First-principles data

PBEsol+DMFT at 600 K, paramagnetic predicts that LaCrO3 (Pnma) has a largest unscreened (instantaneous) local moment along one axis within DMFT of 3.03 μ_B, a largest long-lived local moment of the paramagnet along a single axis from dynamical mean-field theory of 2.9 μ_B and a calculated energy gap of the paramagnetic state from dynamical mean-field theory of 2.5 eV. When it is measured, the optical gap is 3.4 eV (orthorhombic, optical measurement).
PBEsol+DMFT at 600 K, paramagnetic predicts that Mn2O(BO3) (P21/c) has a largest unscreened (instantaneous) local moment along one axis within DMFT of 4.86 μ_B, a largest long-lived local moment of the paramagnet along a single axis from dynamical mean-field theory of 4.8 μ_B and a calculated energy gap of the paramagnetic state from dynamical mean-field theory of 2.5 eV.
PBEsol+DMFT at 600 K, paramagnetic predicts that MnZrBr$_6$ (P$\bar{3}$1c) has a largest unscreened (instantaneous) local moment along one axis within DMFT of 4.86 μ_B, a largest long-lived local moment of the paramagnet along a single axis from dynamical mean-field theory of 4.8 μ_B and a calculated energy gap of the paramagnetic state from dynamical mean-field theory of 2.3 eV.
PBEsol+DMFT at 600 K, paramagnetic predicts that K$_2$MnO$_4$ (C2/m) (double counting: following, kelvin: 600) has a largest unscreened (instantaneous) local moment along one axis within DMFT of 1.91 μ_B.
PBEsol+DMFT at 600 K, paramagnetic predicts that rock-salt NiO has a largest unscreened (instantaneous) local moment along one axis within DMFT of 1.91 μ_B, a largest long-lived local moment of the paramagnet along a single axis from dynamical mean-field theory of 1.9 μ_B and a calculated energy gap of the paramagnetic state from dynamical mean-field theory of 4.3 eV. Measurements on it find a band gap of 4.2 eV (rocksalt).
PBEsol+DMFT at 600 K, paramagnetic gives CsMnBr$_3$ (P6$_3$/mmc) a largest unscreened (instantaneous) local moment along one axis within DMFT of 4.86 μ_B, a largest long-lived local moment of the paramagnet along a single axis from dynamical mean-field theory of 4.8 μ_B and a calculated energy gap of the paramagnetic state from dynamical mean-field theory of 4.2 eV.
PBEsol+DMFT at 600 K, paramagnetic predicts that Rb$_2$CuCoF$_6$ (Cmmm) has a largest unscreened (instantaneous) local moment along one axis within DMFT of 2.94 μ_B, a largest long-lived local moment of the paramagnet along a single axis from dynamical mean-field theory of 2.9 μ_B and a calculated energy gap of the paramagnetic state from dynamical mean-field theory of 4.9 eV.
PBEsol+DMFT at 600 K, paramagnetic predicts that Ca2MnSbO6 (P21/m) has a largest unscreened (instantaneous) local moment along one axis within DMFT of 3.99 μ_B, a largest long-lived local moment of the paramagnet along a single axis from dynamical mean-field theory of 3.9 μ_B and a calculated energy gap of the paramagnetic state from dynamical mean-field theory of 1.5 eV.
PBEsol+DMFT at 600 K, paramagnetic gives Li$_2$FeBr$_4$ (Cmmm) a largest unscreened (instantaneous) local moment along one axis within DMFT of 3.88 μ_B, a largest long-lived local moment of the paramagnet along a single axis from dynamical mean-field theory of 3.9 μ_B and a calculated energy gap of the paramagnetic state from dynamical mean-field theory of 3.0 eV.
PBEsol+DMFT at 600 K, paramagnetic gives kagome-staircase Mn$_3$V$_2$O$_8$ a largest unscreened (instantaneous) local moment along one axis within DMFT of 4.81 μ_B, a largest long-lived local moment of the paramagnet along a single axis from dynamical mean-field theory of 4.8 μ_B and a calculated energy gap of the paramagnetic state from dynamical mean-field theory of 2.7 eV.
PBEsol+DMFT at 600 K, paramagnetic gives CrRuBr$_6$ (P2/c) a largest unscreened (instantaneous) local moment along one axis within DMFT of 3.34 μ_B and a largest long-lived local moment of the paramagnet along a single axis from dynamical mean-field theory of 3.2 μ_B.
PBEsol+DMFT at 600 K, paramagnetic predicts that orthorhombic LuCrO$_3$ has a largest unscreened (instantaneous) local moment along one axis within DMFT of 3.04 μ_B, a largest long-lived local moment of the paramagnet along a single axis from dynamical mean-field theory of 2.9 μ_B and a calculated energy gap of the paramagnetic state from dynamical mean-field theory of 2.7 eV.